First-principles data

- Ag₂LiPd₃Sc₆ in Immm: SevenNet-0 (machine-learned potential) bulk modulus 83 GPa
- AlCrSe₃ in Cmc2₁: DFT-LDA (remark: doubtful) hole mass (harmonic mean over directions) 1.494 m_e
- ordered Cd₀.₂Mg₀.₈O in I4̄m2: evGW0@r2SCAN theoretical band gap 3.93 eV
- ordered Cd₀.₅Zn₀.₅Te in Cm: HSE volume 32.0 Å³/atom
- Si₅C in P3m1, -0.8% biaxial strain in the (0001) plane: GGA-PBEsol lowest optical phonon at the zone centre (negative if imaginary) 95.02 cm⁻¹
- VZnO₃ in Cmcm: PET-OMat-S (machine-learned potential) shear modulus (Hill average) 27.51 GPa, Young's modulus (Hill average) 76.57 GPa, Poisson's ratio (Hill average) 0.392, longitudinal speed of sound in a polycrystal 6.429 km/s, transverse speed of sound in a polycrystal 2.715 km/s, elastic Debye temperature 373.8 K
- Sc6Sn2C in Fm-3m: GGA-PBEsol energy of formation -0.69 eV/atom
- ordered Ga₀.₆In₀.₄As₀.₈Sb₀.₂ in Cm: HISS volume 25.6 Å³/atom